DFT results

[PET-OMat-S (machine-learned potential)] MgDyAlPb2 intermetallic (No. 156): bulk modulus = 47 GPa
[HSE06 hybrid DFT] AgMnO2 (silver manganese oxide) (No. 12), (100)-plane biaxial strain: +2% (remark: not the ground state): volume = 12.9 Å³/atom
[HSE06 hybrid DFT] TaMoW6 intermetallic (No. 123) (remark: doubtful: the k-mesh, or the interpolation on it, may be too coarse): density of states within about 0.2 eV of the Fermi level = 0.302 states/eV per atom
[r2SCAN meta-GGA] Ti2Si (P4/nmm): density = 4.375 g/cm³, mean distance to the nearest neighbour = 2.596 Å, lattice constant a = 3.649 Å, lattice constant c = 7.058 Å, shortest distance from Ti to another atom = 2.580 Å
[DFT (PBEsol)] LaScNi2Sn2 intermetallic (No. 164), under +2.25% shear between [11-20] and [0001] (remark: without LO-TO splitting): highest zone-center phonon frequency = 234 cm-1
[SevenNet-l3i5+D3(BJ) (machine-learned potential)] K2CaBr4 (C2/m): shear modulus (Hill average) = 9.00 GPa, Young's modulus (Hill average) = 23.26 GPa, Poisson's ratio (Hill average) = 0.293, longitudinal speed of sound in a polycrystal = 3.100 km/s, transverse speed of sound in a polycrystal = 1.678 km/s, elastic Debye temperature = 174.7 K
[PET-OMAD-S (machine-learned potential)] Pt2B (platinum boride) (No. 58) (remark: without LO-TO splitting): highest zone-center phonon frequency = 597 cm-1
[DFT (PBEsol)] GaMg2Ge (R3m) (remark: without LO-TO splitting): highest zone-center phonon frequency = 251 cm-1
[r2SCAN meta-GGA] NbRuCu intermetallic (No. 194): volume = 14.3 Å³/atom
[HSE06 hybrid DFT] Ba6HfO8 (barium hafnium oxide) (No. 225): volume = 20.6 Å³/atom
[GAM] Ba2PSbO6 (No. 225): mean electron effective mass = 0.40 m_e
[N12-SX] ScAgSe2 (scandium silver selenide) (No. 160), [0001] axis strained uniaxially by +3%: computed band gap = 1.56 eV
[r²SCAN0] PdSeO3 (No. 11), (001)-plane biaxial strain: -2.4%: computed smallest direct gap = 4.102 eV
[DFT-LDA] ordered Ga2Si0.5Ge0.5Te (No. 82) (remark: doubtful): mean electron effective mass = 0.14 m_e
[MACE-MPA-0 (machine-learned potential)] Co2AuIn intermetallic (No. 123) (remark: without LO-TO splitting): highest zone-center phonon frequency = 200 cm-1
[PET-OMat-S (machine-learned potential)] Sc2SeS (P63/mmc): volume = 19.2 Å³/atom